First-principles data

crystal; space group; functional; mean atomic volume [A^3/atom]
Ti2VC3; Immm; PBE; 9.8
Ga2Te3; Cc; PET-MAD-S 1.6 (machine-learned potential); 31.9
BiSbSe3; R3m; PBE+D3(BJ); 27.2
RuCuAl4; P4/mmm; PBEsol; 16.4